Computed values

## Rb2NaBiF6 in Fm-3m
r2SCAN+rVV10 results
formation energy: -2.87 eV per atom

## RhH in Fm-3m, cubic, ISPIN = 1
DFT-r2SCAN results
formation energy: 0.07 eV per atom

## RbOCN in P4/mmm, tetragonal
DFT-r2SCAN results
formation energy: -1.05 eV per atom

## Sc2Nb2C3 in R-3m
r2SCAN+rVV10 results
formation energy: -0.73 eV per atom